Simulation summary

We ran r2SCAN+rVV10 on monoclinic C2H8CaO6P2 (C2/c, No. 15) and found that its number of electrons in occupied 1s states per H atom is 0.6, its occupied H 1s band center relative to the valence band maximum is -4.51 eV, its number of electrons in occupied 2p states per C atom is 3.6, its occupied C 2p band center relative to the valence band maximum is -3.52 eV, its number of electrons in occupied 3p states per P atom is 1.2 and its occupied P 3p band center relative to the valence band maximum is -4.61 eV.
When orthorhombic Ga5 Ir6 Zn1 (Cmmm, No. 65) is calculated with r2SCAN, the number of electrons in occupied 5d states per Ir atom is 8.2, the centre of gravity of the occupied Ir 5d states with respect to the Fermi energy is -3.51 eV, the number of electrons in occupied 3d states per Zn atom is 10, the centre of gravity of the occupied Zn 3d states with respect to the Fermi energy is -7.75 eV, the number of electrons in occupied 4s states per Ga atom is 1.0 and the centre of gravity of the occupied Ga 4s states with respect to the Fermi energy is -8.70 eV.
When tetragonal Co1 Ge1 Sr1 (P4/nmm, No. 129) is calculated with r2SCAN+rVV10, the number of electrons in occupied 3d states per Co atom is 7.9, the centre of gravity of the occupied Co 3d states with respect to the Fermi energy is -2.12 eV, the number of electrons in occupied 4s states per Ge atom is 1.6, the centre of gravity of the occupied Ge 4s states with respect to the Fermi energy is -8.71 eV, the number of electrons in occupied 4p states per Ge atom is 3.5 and the centre of gravity of the occupied Ge 4p states with respect to the Fermi energy is -2.72 eV.
When tetragonal Au4 Ca2 Ga3 Sb1 (P-4m2, No. 115) is calculated with r2SCAN, the number of electrons in occupied 5d states per Au atom is 9.6, the centre of gravity of the occupied Au 5d states with respect to the Fermi energy is -5.17 eV, the number of electrons in occupied 4s states per Ga atom is 1.5, the centre of gravity of the occupied Ga 4s states with respect to the Fermi energy is -6.46 eV, the number of electrons in occupied 4p states per Ga atom is 2.6 and the centre of gravity of the occupied Ga 4p states with respect to the Fermi energy is -3.24 eV.
We ran r2SCAN on monoclinic N1 Ni2 Sc6 (P21/c, No. 14) and found that its number of electrons in occupied 3d states per Sc atom is 1.8, its centre of gravity of the occupied Sc 3d states with respect to the Fermi energy is -1.58 eV, its number of electrons in occupied 3d states per Ni atom is 8.8, its centre of gravity of the occupied Ni 3d states with respect to the Fermi energy is -2.12 eV, its number of electrons in occupied 2p states per N atom is 4.3 and its centre of gravity of the occupied N 2p states with respect to the Fermi energy is -4.26 eV.
We ran r2SCAN on orthorhombic La2 Pd3 Si1 (Fmmm, No. 69) and found that its number of electrons in occupied 3p states per Si atom is 2.8 and its centre of gravity of the occupied Si 3p states with respect to the Fermi energy is -2.63 eV.
We ran r2SCAN on monoclinic Au4 Ba3 La1 (Pm, No. 6) and found that its number of electrons in occupied 5p states per Ba atom is 6.0, its centre of gravity of the occupied Ba 5p states with respect to the Fermi energy is -14.16 eV, its number of electrons in occupied 5d states per La atom is 2.4, its centre of gravity of the occupied La 5d states with respect to the Fermi energy is -2.17 eV, its number of electrons in occupied 4f states per La atom is 0.1 and its centre of gravity of the occupied La 4f states with respect to the Fermi energy is -2.69 eV.
We ran r2SCAN+rVV10 on Fr2KTlBr6 (Fm-3m) and found that its number of electrons in occupied 3p states per K atom is 6.0, its occupied K 3p band center relative to the valence band maximum is -11.71 eV, its number of electrons in occupied 6s states per Tl atom is 1.1, its occupied Tl 6s band center relative to the valence band maximum is -5.55 eV, its number of electrons in occupied 6p states per Tl atom is 1.4 and its number of electrons in occupied 4p states per Br atom is 5.5.
When monoclinic Au1 Hf1 Rb1 Te3 (P21/m, No. 11) is calculated with r2SCAN+rVV10, the number of electrons in occupied 4p states per Rb atom is 6.0, the occupied Rb 4p band center relative to the valence band maximum is -12.01 eV, the number of electrons in occupied 5d states per Au atom is 9.7, the occupied Au 5d band center relative to the valence band maximum is -4.71 eV, the number of electrons in occupied 5d states per Hf atom is 2.8 and the number of electrons in occupied 5s states per Te atom is 1.8.
When monoclinic Ca1 Co1 La2 O6 (P21/c, No. 14) is calculated with r2SCAN+U, the number of electrons in occupied 2p states per O atom is 4.9 and the occupied O 2p band center relative to the valence band maximum is -1.89 eV.
When BeIn2Br4 (P21/m) is calculated with r2SCAN+rVV10, the number of electrons in occupied 5s states per In atom is 1.9, the occupied In 5s band center relative to the valence band maximum is -2.33 eV, the number of electrons in occupied 5p states per In atom is 0.8, the number of electrons in occupied 4p states per Br atom is 5.3 and the occupied Br 4p band center relative to the valence band maximum is -2.63 eV.
When orthorhombic Ir1 Pd5 Ti6 (Immm, No. 71) is calculated with r2SCAN, the number of electrons in occupied 3d states per Ti atom is 2.8, the centre of gravity of the occupied Ti 3d states with respect to the Fermi energy is -1.93 eV, the number of electrons in occupied 5d states per Ir atom is 8.0, the centre of gravity of the occupied Ir 5d states with respect to the Fermi energy is -3.36 eV, the number of electrons in occupied 4d states per Pd atom is 9.2 and the centre of gravity of the occupied Pd 4d states with respect to the Fermi energy is -3.88 eV.
When tetragonal Ag12 Al3 Ga1 (P4/mmm, No. 123) is calculated with r2SCAN, the number of electrons in occupied 3p states per Al atom is 2.6 and the centre of gravity of the occupied Al 3p states with respect to the Fermi energy is -3.51 eV.
When Y2ScCu4Ge4 (Immm) is calculated with r2SCAN, the number of electrons in occupied 4d states per Y atom is 2.3, the centre of gravity of the occupied Y 4d states with respect to the Fermi energy is -2.87 eV, the number of electrons in occupied 3d states per Sc atom is 1.8, the centre of gravity of the occupied Sc 3d states with respect to the Fermi energy is -1.93 eV, the number of electrons in occupied 3d states per Cu atom is 9.7 and the centre of gravity of the occupied Cu 3d states with respect to the Fermi energy is -3.40 eV.
When hexagonal Fe2 Ge1 (P-62m, No. 189) is calculated with r2SCAN, the number of electrons in occupied 3d states per Fe atom is 6.9, the centre of gravity of the occupied Fe 3d states with respect to the Fermi energy is -2.81 eV, the number of electrons in occupied 4s states per Ge atom is 1.4, the centre of gravity of the occupied Ge 4s states with respect to the Fermi energy is -10.16 eV, the number of electrons in occupied 4p states per Ge atom is 3.2 and the centre of gravity of the occupied Ge 4p states with respect to the Fermi energy is -4.69 eV.
We ran r2SCAN+U+rVV10 on rhombohedral Cl6 Cr1 In1 Tl2 (R-3, No. 148) and found that its number of electrons in occupied 6s states per Tl atom is 1.9, its occupied Tl 6s band center relative to the valence band maximum is -3.91 eV, its number of electrons in occupied 6p states per Tl atom is 0.7, its number of electrons in occupied 5s states per In atom is 1.8, its occupied In 5s band center relative to the valence band maximum is -2.10 eV and its number of electrons in occupied 5p states per In atom is 0.9.